DFT results

Crystal	Symmetry	System	Theory	Result
F/Si3Ge3/H slab (n_s = 6×10¹² cm⁻²)	-	-	LDA (rigid bands)	Stark shift of the gap -176 meV
platinum overlayer separated from the (110) surface of GaP by 2 planes of ZnS	-	-	PBEsol line-up and work functions (HSE06 valence edge cancels)	pinning slope S 0.23
PdCu7	Fm-3m	-	DFT (PBE)	density 9.20 g/cm³; energy above competing phases 2 meV/atom; cohesive energy 3.59 eV/atom; states at Fermi level 0.27 per eV per atom
LuScO2Cl2	P2/m	-	DFT (r2SCAN)	formation energy -3.3 eV/atom
Li4Ca2MgSi2N6	C2/m	-	PET-MAD corrected by r²SCAN, by classical dynamics	activation energy of Li's diffusion with 2% of its sites empty, in dynamics under a potential corrected by DFT 0.28 eV
homoepitaxial growth of Pd on Pd(100) strained by +2%, at 540 K and a flux of 100 ML s⁻¹	-	-	PBE barriers and bonds in kinetic Monte Carlo	log10 of the islands per cm² 12.97; seed left bare at 1 ML 10.1 %
K6Na4Ba2O7	P-3m1	metal: Na	DFT (r2SCAN)	reduction limit against Na 0.28 V; capacity for Na of the first step of reduction 225 mAh/g; oxidation limit against Na 1.42 V; capacity for Na of the first step of oxidation 150 mAh/g
BaGaSiH	P3m1	-	hybrid DFT (HSE06)	computed band gap 1.0 eV